Simulation summary

Calculations on orthorhombic YInS3 (space group P2_12_12_1) with the study of doping limits (r²SCAN, against HSE06's band edges) yield an upper limit of the Fermi level under n-type doping, measured down from the CBM of 0.37 eV.
Calculations on tetragonal MgSnP2 (space group I-42d) with the study of doping limits (r²SCAN+rVV10, against HSE06's band edges) yield an upper limit of the Fermi level under n-type doping, measured down from the CBM of 0.24 eV, a p-type pinning energy relative to the VBM of 0.65 eV and a min(n-type doping limit below CBM, p-type doping limit above VBM) of 0.24 eV.
Calculations on IrS2 (space group Pnma) with the study of doping limits (r²SCAN, against HSE06's band edges) yield an upper limit of the Fermi level under n-type doping, measured down from the CBM of -0.52 eV and a p-type pinning energy relative to the VBM of -0.81 eV.
With the study of doping limits (r²SCAN+rVV10, against HSE06's band edges), we obtain for RuPS (space group P21/c) an upper limit of the Fermi level under n-type doping, measured down from the CBM of 0.20 eV and a p-type pinning energy relative to the VBM of 0.51 eV.
With the study of doping limits (r²SCAN, against HSE06's band edges), we obtain for defect chalcopyrite CdAl2Te4 (space group I-4) an upper limit of the Fermi level under n-type doping, measured down from the CBM of 0.43 eV, a p-type pinning energy relative to the VBM of 0.49 eV and a higher of the two doping limits, each measured into the gap from its band edge of 0.49 eV.
Calculations on monoclinic ordered Ga0.75Al0.25N (space group Pm) with the study of doping limits (r²SCAN, against HSE06's band edges) yield an upper limit of the Fermi level under n-type doping, measured down from the CBM of -0.84 eV and a p-type pinning energy relative to the VBM of 0.26 eV.
With the study of doping limits (r²SCAN+rVV10, against HSE06's band edges), we obtain for spinel magnesium scandium selenide an upper limit of the Fermi level under n-type doping, measured down from the CBM of -0.23 eV and a p-type pinning energy relative to the VBM of -0.04 eV.
With the study of doping limits (r²SCAN, against HSE06's band edges), we obtain for Cu2MgSnTe4 (space group I-42m) an upper limit of the Fermi level under n-type doping, measured down from the CBM of 0.405 eV and a p-type pinning energy relative to the VBM of 0.05 eV.
With the study of doping limits (r²SCAN, against HSE06's band edges), we obtain for cubic spinel CuIn5S8 an upper limit of the Fermi level under n-type doping, measured down from the CBM of -0.63 eV and a p-type pinning energy relative to the VBM of 0.56 eV.
With the study of doping limits (r²SCAN+rVV10, against HSE06's band edges), we obtain for tetragonal BaIn2Te4 (space group I422) an upper limit of the Fermi level under n-type doping, measured down from the CBM of -0.34 eV, a p-type pinning energy relative to the VBM of 0.36 eV and a min(n-type doping limit below CBM, p-type doping limit above VBM) of -0.34 eV.
Calculations on cubic Sc2GeTe4 (space group Fd-3m) with the study of doping limits (r²SCAN+rVV10, against HSE06's band edges) yield an upper limit of the Fermi level under n-type doping, measured down from the CBM of 0.94 eV and a p-type pinning energy relative to the VBM of -0.58 eV.
Calculations on Ca3As4 (space group Fdd2) with the study of doping limits (r²SCAN+rVV10, against HSE06's band edges) yield an upper limit of the Fermi level under n-type doping, measured down from the CBM of -0.36 eV, a p-type pinning energy relative to the VBM of -0.35 eV and a higher of the two doping limits, each measured into the gap from its band edge of -0.35 eV.